First-principles data

Q: What does DFT (LDA) give for hexagonal MoNbS$_{4}$ (space group P-6m2, No. 187) (+2.4% biaxial strain in (0001), no Poisson relaxation)?
A: The DOS within ~0.2 eV of E$_{F}$ is 0.449 states/eV per atom, the ΔE vs. the undeformed cell is 16.14 meV atom⁻¹ and the mean in-plane stress σ$_{∥}$ (positive = tensile) is 6.082 GPa.

Q: What does DFT-PBE give for FeSe (space group P4/nmm) (+1.5% uniaxial strain along [110]) (remark: doubtful)?
A: The DOS within ~0.2 eV of E$_{F}$ is 0.738 states/eV per atom and the mean Fermi velocity ⟨v$_{F}$⟩ is 2.478 10⁵ m/s.

Q: What does DFT-PBE give for tetragonal PtNi$_{3}$CuAl$_{3}$ (space group P4mm, No. 99)?
A: The DOS within ~0.2 eV of E$_{F}$ is 0.430 states/eV per atom.

Task: estimate the DFT (r2SCAN) result for hexagonal Li$_{7}$Mg (space group P-6m2, No. 187) (+0.8% equibiaxial strain in (0001)).
Answer: DOS within ~0.2 eV of E$_{F}$ 0.462 states/eV per atom

Task: estimate the TPSS result for rhombohedral PtAl (space group R-3m, No. 166).
Answer: DOS within ~0.2 eV of E$_{F}$ 0.269 states/eV per atom, mean Fermi velocity ⟨v$_{F}$⟩ 9.760 10⁵ m/s and energy difference ΔE with respect to the P213 phase 251.4 meV atom⁻¹

Q: What does DFT (r2SCAN) give for monoclinic PtPd$_{2}$NiGe$_{4}$ (space group Pm, No. 6) (+1% equibiaxial strain in (001))?
A: The DOS within ~0.2 eV of E$_{F}$ is 0.286 states/eV per atom.

Task: estimate the DFT-PBE result for hcp Cu (space group P63/mmc).
Answer: DOS within ~0.2 eV of E$_{F}$ 0.332 states/eV per atom, mean Fermi velocity ⟨v$_{F}$⟩ 9.613 10⁵ m/s, Hill shear modulus 49.55 GPa, Hill-averaged Young's modulus 132.8 GPa, energy difference ΔE with respect to the I4/mmm phase -30.17 meV atom⁻¹ and ν$_{VRH}$ 0.340
Experimentally, Cu (Fm-3m) has a Young's modulus of 117 GPa (bulk material). Experimentally, Cu (fcc, Fm-3m) has a shear modulus of 48 GPa and a Poisson's ratio of 0.34 (298 K).

Task: estimate the PW91+SOC result for a freestanding sheet of MoReS$_{4}$ (in-plane ε$_{xx}$ = ε$_{yy}$ = -0.8%).
Answer: DOS within ~0.2 eV of E$_{F}$ 0.515 states/eV per atom